Calculated properties

[DFT (LDA)] delafossite InCuO2 (remark: doubtful): hole effective mass m_h* harmonically averaged over directions = 3.081 m_e